Computed values

PbFCl-type barium fluorobromide by r2SCAN+rVV10 -> mean on-site interatomic force constant (IFC) for Ba 95 N/m, mean on-site interatomic force constant (IFC) for Br 46 N/m, mean on-site interatomic force constant (IFC) for F 60 N/m
monoclinic trizinc diantimonide [C2/m, #12] by r2SCAN+rVV10 -> mean on-site interatomic force constant (IFC) for Zn 79 N/m, mean on-site interatomic force constant (IFC) for Sb 126 N/m
orthorhombic barium yttrium silver telluride (BaYAgTe₃) [Cmcm, #63] by r2SCAN+rVV10 -> mean on-site interatomic force constant (IFC) for Ag 55 N/m, mean on-site interatomic force constant (IFC) for Ba 51 N/m, mean on-site interatomic force constant (IFC) for Y 86 N/m, mean on-site interatomic force constant (IFC) for Te 84 N/m
cubic zirconium vanadium fluoride (ZrVF₆) [Fm3̄m, #225] by r2SCAN+U -> mean on-site interatomic force constant (IFC) for Zr 485 N/m, mean on-site interatomic force constant (IFC) for V 255 N/m, mean on-site interatomic force constant (IFC) for F 127 N/m
orthorhombic cesium gold sulfide (CsAuS) [Cmcm, #63] by r2SCAN+rVV10 -> mean on-site interatomic force constant (IFC) for Cs 32 N/m, mean on-site interatomic force constant (IFC) for Au 127 N/m, mean on-site interatomic force constant (IFC) for S 134 N/m
monoclinic magnesium manganese fluoride (MgMnF₄) [P2₁/c, #14] by r2SCAN+U -> mean on-site interatomic force constant (IFC) for Mg 187 N/m, mean on-site interatomic force constant (IFC) for Mn 172 N/m, mean on-site interatomic force constant (IFC) for F 110 N/m
tetragonal calcium hafnium vanadium oxide (CaHfV₂O₈) [I4̄m2, #119] by DFT (r2SCAN) -> mean on-site interatomic force constant (IFC) for Ca 168 N/m, mean on-site interatomic force constant (IFC) for Hf 261 N/m, mean on-site interatomic force constant (IFC) for V 804 N/m, mean on-site interatomic force constant (IFC) for O 252 N/m
tetragonal niobium telluride (Nb₃Te₂) [I4/mmm, #139] by r2SCAN+rVV10 -> mean on-site interatomic force constant (IFC) for Nb 173 N/m, mean on-site interatomic force constant (IFC) for Te 118 N/m
Ho2O2S [P-3m1] by DFT (r2SCAN) -> mean on-site interatomic force constant (IFC) for Ho 228 N/m, mean on-site interatomic force constant (IFC) for O 182 N/m, mean on-site interatomic force constant (IFC) for S 123 N/m
monoclinic lithium aluminum sulfide (Li₅AlS₄) [P2₁/m, #11] by DFT (r2SCAN) -> mean on-site interatomic force constant (IFC) for Li 41 N/m, mean on-site interatomic force constant (IFC) for Al 220 N/m, mean on-site interatomic force constant (IFC) for S 118 N/m
SrCuCrS3 [P21/m] by DFT (r2SCAN) -> mean on-site interatomic force constant (IFC) for Sr 76 N/m, mean on-site interatomic force constant (IFC) for Cu 75 N/m, mean on-site interatomic force constant (IFC) for Cr 157 N/m, mean on-site interatomic force constant (IFC) for S 122 N/m
Zn3Ga2Se6 [R3] by DFT (r2SCAN) -> mean on-site interatomic force constant (IFC) for Zn 100 N/m, mean on-site interatomic force constant (IFC) for Ga 152 N/m, mean on-site interatomic force constant (IFC) for Se 134 N/m
BaPr2NiO5 [Immm] by r2SCAN+U -> mean on-site interatomic force constant (IFC) for Ba 65 N/m, mean on-site interatomic force constant (IFC) for Pr 244 N/m, mean on-site interatomic force constant (IFC) for Ni 209 N/m, mean on-site interatomic force constant (IFC) for O 134 N/m
mikasaite (ferric sulfate) by r2SCAN+U -> mean on-site interatomic force constant (IFC) for Fe 247 N/m, mean on-site interatomic force constant (IFC) for S 1209 N/m, mean on-site interatomic force constant (IFC) for O 372 N/m
rhombohedral silver ruthenium fluoride (Ag₆RuF₁₂) [R3̄, #148] by DFT (r2SCAN) -> mean on-site interatomic force constant (IFC) for Ag 94 N/m, mean on-site interatomic force constant (IFC) for Ru 725 N/m, mean on-site interatomic force constant (IFC) for F 90 N/m
tetragonal ordered Cd₀.₅Zn₀.₅O [P4̄m2, #115] by DFT (r2SCAN) -> mean on-site interatomic force constant (IFC) for Cd 156 N/m, mean on-site interatomic force constant (IFC) for Zn 158 N/m, mean on-site interatomic force constant (IFC) for O 176 N/m